HSE06+D3(BJ) run on SnVS2Se2 (space group #164), -1% (0001) biaxial strain finished: magnetic moment = 0.2 μB per atom
mBJ run on OsCsF6 (space group #166), keeping the FrOsF6 lattice finished: magnetic moment = 0.4 μB per atom